DFT results

N on O's site in amorphous In-Ga-Zn oxide (In:Ga:Zn = 4:1:1), at an O site originally bonded to In at 2.04 Å, In at 2.09 Å, In at 2.12 Å by DD-PBE0 (remark: a learned potential made the glass; not checked against measurements, and a related check on crystals missed; a single hole may be bound too weakly; one site in one model) => donor ionization energy (0/+) 0.58 eV, (0/+) CTL above the VBM 2.45 eV